Computed values

We ran r2SCAN+rVV10 on hydroxylated anatase TiO2(001), with 4.7 terminal OH per nm², after replacing 0.8 OH per nm² by Br (1.28 nm² cell) (remark: a rebuilt layer, which a real surface needn't reach) and found that its Q<sub>Bader</sub> (mean) of added Br bound to 1 Ti is -0.58 e and its mean Br-Ti bond length for added Br bonded to 1 Ti is 2.480 Å.

When initially bare Si(100), with buckled dimers (p(2×2)), after adsorbing 10.2 Cl per nm² (1.18 nm² cell) is calculated with r2SCAN+rVV10 (remark: a rebuilt layer, which a real surface needn't reach), the Q<sub>Bader</sub> (mean) of added Cl bound to 1 Si is -0.76 e and the mean Cl-Si bond length for added Cl bonded to 1 Si is 2.056 Å.

When bare HfO<sub>2</sub>(001) (monoclinic, rearranged, 0.9 HCl adsorbed per nm²) (1.05 nm² supercell) is calculated with r2SCAN+rVV10, the Q<sub>Bader</sub> (mean) of added Cl bound to 2 Hf is -0.72 e and the mean Cl-Hf bond length for added Cl bonded to 2 Hf is 2.647 Å.